Computed values

crystal, symmetry, system, method, remark, result
orthorhombic AlScO2Cl2, "Pmm2, No. 25", -, rVV10, without LO-TO splitting, top optical phonon 668 cm⁻¹
Ba3HfZrTiO9, P3m1, -1% biaxial strain in the (0001) plane, HSE06, -, calculated band gap 4.2 eV